* diamond-cubic Ge [Fd-3m, cubic], pair made of a single vacancy and a substitutional phosphorus atom, at the measured lattice, charge -1, atom: Ge with 1 P at 2.38 Å and 3 Ge at 2.45 to 2.48 Å, 2.4 Å from the defect: r2SCAN ΔSCF (remark: such values missed their lab check; the ground state's spin is unsure; one k-point can split like atoms by about 0.3 eV) core-level Ge 2p binding-energy shift (relative to the perfect crystal) -0.01 eV, initial-state part of the Ge 2p shift (relative to the perfect crystal) -0.04 eV, final-state (screening) part of the Ge 2p shift (relative to the perfect crystal) 0.03 eV